r2SCAN meta-GGA gives N on C's site next to interstitial O in 4H-SiC [P63mc] (4H polytype, charge -1, Cs symmetry, local vibrational mode: the 2nd highest of 2 found about its light atoms, mostly of atoms other than the defect's O and N, in a phonon gap) (remark: further local modes may be missing) a share of the mode's kinetic energy (on a nearby C, the highest in share of 4 such) of 0.18, a share of the mode's kinetic energy (on a Si 1.68 Å from the defect's O, the higher in share of 2 such) of 0.10, a share of the mode's kinetic energy (on a Si 1.68 Å from the defect's O, the lower in share of 2 such) of 0.09, a share of the mode's kinetic energy (on a nearby C, the 2nd highest in share of 4 such) of 0.08, a share of the mode's kinetic energy (on a nearby C, the 3rd highest in share of 4 such) of 0.07 and a share of the mode's kinetic energy (on the defect's N) of 0.06.

r2SCAN meta-GGA predicts that an oxygen interstitial adjacent to a boron substitutional (O<sub>i</sub>–B<sub>Si</sub>) in diamond cubic silicon [Fd-3m] (charge -1, C1 but nearly Cs symmetry, local vibrational mode: the 2nd highest of 5) has a share of the mode's kinetic energy (on the defect's B) of 0.72, a share of the mode's kinetic energy (on a Si 1.62 Å from the defect's O) of 0.16, a share of the mode's kinetic energy (on a Si 2.04 Å from the defect's B) of 0.06, a share of the mode's kinetic energy (on a Si 1.61 Å from the defect's O) of 0.04 and an angle of the motion from a ⟨110⟩ direction (for the defect's B) of 2 degrees.

r2SCAN meta-GGA gives interstitial N in α-Al2O3 [R-3c] (charge 0, C1 symmetry, local vibrational mode: the only one found about its light atoms, mainly a stretch of O-N) a share of the mode's kinetic energy (on the defect's N) of 0.50, a share of the mode's kinetic energy (on an O 1.33 Å from the defect's N) of 0.49 and an angle of the motion from the c axis (for the defect's N) of 73 degrees.

r2SCAN meta-GGA predicts that Sn on Ga's site next to interstitial H in wurtzite GaN [P63mc] (charge 0, Cs symmetry, local vibrational mode: the highest of 3, mainly a stretch of Sn-H) has a share of the mode's kinetic energy (on the defect's H) of 0.98 and an angle of the motion from the c axis (for the defect's H) of 73 degrees.